r2SCAN+rVV10 gives the reaction Si-O + HCl → Si-Cl + H-O of one molecule with one Si-O bond in amorphous SiO2 of low density (at the bond with the lowest transition state found) (remark: barely checked against measurements; the glass is a bond-switching model; probably about 0.2 eV too low, to judge by coupled cluster on molecules; the attacked bond doesn't fully break) an energy barrier relative to the most stable pre-reaction complex at the bond of 0.95 eV.